Simulation summary

r2SCAN+U run on rhombohedral Ni3Mn4O8 (R-3m) finished: ρ = 5.56 g/cc, energy above the convex hull of competing phases = 46 meV per atom
r²SCAN run on hexagonal Na2ThF6 (P-62m) finished: ρ = 5.56 g/cc, energy above the convex hull of competing phases = -33 meV per atom, cohesive energy Ec = 5.32 eV per atom
vdW-DF-cx run on orthorhombic NaClO4 (Cmcm) finished: ρ = 2.43 g/cc, energy above the convex hull of competing phases = 73 meV per atom [experiment: density = 2.5 g/cm³ (orthorhombic, single crystal)]
r²SCAN run on tetragonal PtVO4 (I41md) finished: ρ = 8.30 g/cc, energy above the convex hull of competing phases = 35 meV per atom, cohesive energy Ec = 5.27 eV per atom
r²SCAN run on C54-titanium disilicide finished: ρ = 4.12 g/cc, energy above the convex hull of competing phases = 23 meV per atom, cohesive energy Ec = 5.20 eV per atom, density of states at the Fermi energy = 0.35 per eV per atom [experiment: density = 4.1 g/cm³]
r²SCAN run on anatase-type zirconia finished: ρ = 4.75 g/cc, cohesive energy Ec = 7.48 eV per atom [experiment: ZrO2 (monoclinic, P21/c): density = 5.7 g/cm³; ZrO2 (phase not stated): cohesive energy = 7.6 eV per atom]
PBEsol run on Sr2Ta2O7 (Cmc21) finished: ρ = 7.07 g/cc
r²SCAN run on cubic Y3Au3Sb4 (I-43d) finished: ρ = 9.19 g/cc, energy above the convex hull of competing phases = -44 meV per atom, cohesive energy Ec = 4.21 eV per atom [experiment: density = 9.35 g/cm³ (directly measured density)]
r²SCAN run on Yb2B3 (Cmcm), no spin finished: ρ = 8.95 g/cc, cohesive energy Ec = 4.92 eV per atom, density of states at the Fermi energy = 1.028 per eV per atom
r²SCAN run on orthorhombic Na2AuBi (Cmcm) finished: ρ = 7.02 g/cc, energy above the convex hull of competing phases = -34 meV per atom, cohesive energy Ec = 2.42 eV per atom
r²SCAN run on tetragonal ZrHgGeTe (P4/nmm) finished: ρ = 8.02 g/cc, energy above the convex hull of competing phases = 12 meV per atom, cohesive energy Ec = 3.73 eV per atom, density of states at the Fermi energy = 0.19 per eV per atom
PBE run on Li5Cu2O4(O2)2 (Amm2) finished: ρ = 3.29 g/cc, cohesive energy Ec = 3.80 eV per atom, density of states at the Fermi energy = 0.28 per eV per atom
r²SCAN run on rhombohedral K3Li3As2 (R-3m) finished: ρ = 2.11 g/cc, energy above the convex hull of competing phases = 35 meV per atom, cohesive energy Ec = 2.25 eV per atom
r2SCAN+rVV10 run on vacancy-ordered double perovskite rubidium hexachlorotellurate (Fm-3m) finished: ρ = 3.25 g/cc, energy above the convex hull of competing phases = -87 meV per atom, cohesive energy Ec = 2.90 eV per atom [experiment: density = 3.16 g/cm³]
r2SCAN+rVV10 run on trigonal Ba2NI (P-3m1) finished: ρ = 5.63 g/cc, energy above the convex hull of competing phases = -29 meV per atom, cohesive energy Ec = 3.99 eV per atom
r2SCAN+rVV10 run on orthorhombic MoO2F (Cmcm) finished: ρ = 4.86 g/cc, energy above the convex hull of competing phases = 109 meV per atom, cohesive energy Ec = 5.41 eV per atom